First-principles data

Crystal, Symmetry, Case, Functional, Remark, Formation energy [eV per atom]
MnNaKCl6, "P312, #149", -, HSE06, -, -1.4
Ni3Mn, "P63/mmc, #194", -, PBEsol, -, -0.1
ZnCo4Sc3, "R-3m, #166", -, r2SCAN, -, -0.2
ordered Cd0.5Zn0.5Pd, "Fm-3m, #225", -, optB88-vdW, -, -0.4
Ag5Zr, "P4/mmm, #123", -, TM, doubtful: it includes the strain energy of another functional's geometry, 0.0
AlTiO3, "Pnma, #62", -, r2SCAN, -, -3.2
GaZr4B, "P4/mcc, #124", -, HSE06, doubtful: it includes the strain energy of another functional's geometry, -0.4
SnInMgP, "P4mm, #99", -, WC, doubtful: it includes the strain energy of another functional's geometry, -0.1
IBrCl2, "P-1, #2", -, r2SCAN+D3(BJ), -, -0.4
NiPdRu2SiGe3, "P1, #1", P1 order with 50% unlike pairs, PBEsol, -, -0.4
Co2Ir2CuRu2, Pm, -, PBEsol, -, 0.2
GeSb2S2Te2, "Imm2, #44", -, r2SCAN+SOC, doubtful: it includes the strain energy of another functional's geometry, -0.1
NaAlSiTe4, I-4, -, PBEsol, -, -0.3
ordered Ta0.5Nb0.5Pt4, "Cmmm, #65", -, rMS-RPBEl, doubtful: it includes the strain energy of another functional's geometry, -0.4
Mg2Ni2Si3, C2/m, -, r2SCAN, -, -0.3
Rh2W, "I4/mmm, #139", -, RPA@r2SCAN, -, -0.1